Computed values

Q: What does r²SCAN+rVV10 give for GeIRb2S4Sb (space group P21)?
A: The formation energy is -0.91 eV per atom.

Q: What does DFT-r2SCAN give for W2CoNi4 (space group C2/m)?
A: The formation energy is 0.03 eV per atom.

Task: estimate the DFT-r2SCAN result for scheelite LuO4V.
Answer: formation energy -3.23 eV per atom

Q: What does DFT-r2SCAN give for N4RuSc6 (space group I4/mmm)?
A: The formation energy is -1.73 eV per atom.

Q: What does r²SCANh give for Bi2Ti2O7 (space group P32)?
A: The formation energy is -2.41 eV per atom.

Q: What does DFT-r2SCAN give for AuCuSiTe3 (space group Cc)?
A: The formation energy is -0.06 eV per atom.

Q: What does DFT-r2SCAN give for O7Pm2Si2 (space group P21/c)?
A: The formation energy is -3.45 eV per atom.

Q: What does DFT-r2SCAN give for Al7Ga4NaO16 (space group P63/mmc)?
A: The formation energy is -2.82 eV per atom.